{"compound": "HfTlS₂Cl", "space_group": "P2₁/m", "system": "-3% strain applied along the [010] axis", "method": "MS2", "calculated bandgap [eV]": 1.53}
{"compound": "Al₂SrTe₄", "space_group": "I422", "method": "ωB97X", "calculated bandgap [eV]": 6.29}